Formula	System	Method	Effective coordination number of N	Mean bond length of N [Å]
non-polar orthorhombic (Pbcn) HfO2 with N on 3.12% of the anion sites and H on 3.12% of the anion sites	stress-free, Hf32O60N2H2 cell	r2SCAN+rVV10	3.0	2.022